Computed values

tetragonal VMo in P4/nmm, 4 + 4 superlattice | HISS | D(E) averaged from about 0.4 eV below to about 0.4 eV above EF 0.620 states/eV per atom
hexagonal CoNiAs in P-62m | SCAN | D(E) averaged from about 0.4 eV below to about 0.4 eV above EF 0.790 states/eV per atom
monoclinic Sc4HfTiIr6 in C2/m, -1% biaxial strain in the (100) plane | DFT (PBEsol) | D(E) averaged from about 0.4 eV below to about 0.4 eV above EF 0.512 states/eV per atom | strain energy per atom 3.512 meV/atom | average in-plane stress (σxx + σyy)/2 (tensile > 0) -3.313 GPa
LaZnAl2Si in Fmm2 | HISS | D(E) averaged from about 0.4 eV below to about 0.4 eV above EF 0.374 states/eV per atom